GGA-PBEsol gives orthorhombic Ru₂Co₃Ni₉Zn₂ intermetallic [Fmm2, no. 42] a near-Fermi-level density of states (DOS, window half-width ≈ 0.4 eV) of 1.314 states/eV per atom, a near-E_F spin polarization of -8.80 %, a maximum spin magnetic moment on a single atom of 0.963 μB and a ΔE_mix vs. P4/mmm RuNi₆Zn and P4/mmm RuCo₆Zn of 0.028 meV atom⁻¹.